Computed values

Compound	Symmetry	Functional	Result
SnCs₅SbP₂	Pnma, #62	r2SCAN+rVV10	shear modulus 7 GPa; elastic modulus 19 GPa
MnLiNaTe₂	P3m1, #156	HSE06	theoretical minimum vertical gap between the valence and conduction bands 2.70 eV